{"formula": "a Σ9(114) grain boundary in Co, second form, with F in hole 1 and F in hole 3", "xc": "LDA (VASP)", "segregation energy per defect [eV]": -1.63, "grain-boundary energy γGB [J/m^2]": -0.833}
{"formula": "germanium hopping along O-Si⁴⁺-O at the -0.1%-strained Si(110)/SiO2 interface (model A, around site 20, Si-O-Si bond angles of 139° and 135°)", "xc": "PET-MAD (a learned potential)", "formation energy with the atom's chemical potential taken in crystalline Si [eV]": 4.69, "E_mig [eV]": 0}
{"formula": "phosphorus diffusion via Si⁰–Si²⁺–O at the -7.0% strained Si(001)/SiO2 interface (model A, entry 20, d(Si–Si) = 2.36 Å, ∠Si–O–Si = 139°)", "xc": "PET-MAD (a learned potential)", "formation energy with the atom's chemical potential taken in crystalline Si [eV]": 3.26, "reaction energy ΔE for the diffusion step [eV]": 1.03}
{"formula": "Σ = 17 (530) CSL boundary in molybdenum whose large-volume site is occupied by a substitutional carbon impurity", "xc": "r²SCAN", "segregation energy per defect [eV]": -2.18, "grain-boundary energy γGB [J/m^2]": 0.863, "excess volume per unit grain boundary area [Å]": 0.375, "area-specific resistance [fΩ m²]": 0.8228}
{"formula": "Cu Σ19(331) GB with S substituting for Cu at the compressed site", "xc": "PET-MAD (a learned potential)", "segregation energy per defect [eV]": -0.0949, "grain-boundary energy γGB [J/m^2]": 0.803, "excess volume per unit grain boundary area [Å]": 1.31}
{"formula": "amorphous Ti0.50Si0.50 contact on Si (sample 14) with B in place of the Si atom at site 2 in the film (adjacent to 4 Ti and 2 Si)", "xc": "HSE06 + SOC", "segregation energy with respect to a bulk site [eV]": -1.27, "change in electron barrier height (ΔΦB,n) [eV]": 0.000182}
{"formula": "atomic oxygen on a V monolayer on Tc/V(110) at a strain of -3%", "xc": "PET-MAD (a learned potential)", "adsorption energy ΔE_O at θ = 1/4 ML [eV]": -6.11, "differential adsorption energy of oxygen on going from 1/4 to 1/2 monolayer [eV]": -5.42, "O adsorption energy (θ = 1/2 → 1 ML) [eV]": -4.48, "perpendicular O–substrate stretch at θ = 1/4 ML [cm-1]": 519}
{"formula": "elementary carbon diffusion step from O to O past Si⁴⁺ at the interface of SiO2 with (001)-oriented silicon (structural model A, site 1, Si-O-Si bridges of 118° and 132°)", "xc": "PET-MAD (a learned potential)", "reaction energy ΔE for the diffusion step [eV]": -0.599, "E_mig [eV]": 2.04}